DFT results

When an O atom (bonded to 3 In; 3.30 Å from the defect) at interstitial H (charge -1; as a hydroxyl; nearest metals In at 2.7 Å, In at 2.8 Å, In at 2.9 Å, Ga at 2.9 Å and Zn at 3.1 Å) in non-crystalline In–Ga–Zn oxide with [In]:[Ga]:[Zn] = 3:1:1 is calculated with r2SCAN meta-GGA (remark: such values missed their lab check; a learned potential made the glass; it may ionize in a larger cell; metals trap two of the electrons, and in HSE06 such forms are almost never as stable as charge +1; includes a lasting rearrangement of the glass), the ¹⁷O quadrupole coupling C_Q (eQV_zz/h) is 2.08 MHz and the quadrupolar asymmetry is 0.66.
When gaseous TaO2H⁻ (doublet, anion of: hydridodioxotantalum) is calculated with ωB97X-D3(BJ), the charge on the Ta atom from Hirshfeld population analysis (HPA) is 0.27 e, the q_Hirshfeld per O atom is -0.53 e, the charge on the H atom from Hirshfeld population analysis (HPA) is -0.20 e, the Hirshfeld spin population ρ_spin(Ta) is 0.98, the Hirshfeld spin population per O atom is 0.00 and the Hirshfeld spin population ρ_spin(H) is 0.02.
When Ti-doped tetragonal ZrO2 (P42/nmc) with 12.5% of the cation sites substituted (ε_xx = ε_yy = -2% referred to the polar phase's (111) plane, this phase's own lowest-energy orientation, one SQS realization, Zr28Ti4O64) is calculated with r2SCAN+rVV10 (remark: not checked against measurements; the tetragonal cell is distorted, and is tetragonal only on average), the direction-averaged optical permittivity is 5.22.
We ran r2SCAN meta-GGA on polar orthorhombic (Pca21) ZrO2 with Gd on 6.25% of the cation sites and compensating vacancies on 1.56% of the O sites ((111) film at 0% biaxial strain, one quasi-random Zr30Gd2O63 cell, single domain, axis 1 the long one and 3 along the polarization as counted from fluorite) (remark: not checked against measurements) and found that its elastic stiffness constant C11 is 336 GPa, its elastic stiffness constant C22 is 376 GPa, its elastic stiffness constant C33 is 383 GPa, its elastic stiffness constant C23 is 131 GPa, its elastic stiffness constant C13 is 107 GPa and its elastic stiffness constant C12 is 137 GPa.